Calculations on an O atom (neighbours Ga at 2.04 Å (which has 5 O), In at 2.05 Å (5 O), In at 2.18 Å (6 O); 2.61 Å from the defect) at interstitial H (charge -1; as H on metal; nearest metals Zn at 1.7 Å, Zn at 1.7 Å, In at 2.6 Å, Ga at 3.3 Å and Zn at 3.3 Å) in InGaZnO4 in the amorphous phase with LAK on r2SCAN geometries (remark: such values missed their lab check; a learned potential made the glass; usually not the lowest form at this charge) yield a quadrupole coupling C_Q of ¹⁷O of -4.54 MHz and a field-gradient asymmetry η of 0.63.